Calculated properties

Formula	Space group	System	Theory	Remark	Principal ⁶⁹Ga hyperfine value (smallest in size) [MHz]	Principal ⁶⁹Ga hyperfine value (middle in size) [MHz]	Principal ⁶⁹Ga hyperfine value (largest in size) [MHz]
wurtzite GaN	P6<sub>3</sub>mc, no. 186	defect pair of a nitrogen monovacancy and a substitutional iron impurity at the gallium site, charge +2, spin 2, about Cs symmetry, nucleus: Ga with 4 N at 1.92 to 1.95 Å, 3.24 Å from the atom with the most spin	HSE06 hybrid DFT	the isotropic part lacks core polarization	13.5	13.9	17.4
InGaZnO4	P2/m	Ga on Zn's site next to interstitial O, Ga and Zn ordered in rows, charge 0, spin 1/2, about C1 symmetry, nucleus: Ga with 5 O at 1.82 to 2.25 Å, 4.21 Å from the atom with the most spin	HSE06 hybrid DFT	this charge is never the stable one; the isotropic part lacks core polarization	16.8	16.9	23.7